SevenNet-0 (machine-learned potential) gives MgGeO3 [#8] a frequency of the lowest Γ-point optical mode (negative values denote imaginary frequencies) of 90.13 cm-1.
r²SCAN predicts that BaSnS2 [#14] (+2% [010] uniaxial strain, lateral dimensions fixed) has a frequency of the lowest Γ-point optical mode (negative values denote imaginary frequencies) of 22.67 cm-1, a mean high-frequency relative permittivity of 6.155 and a n∞ (orientational average) of 2.481.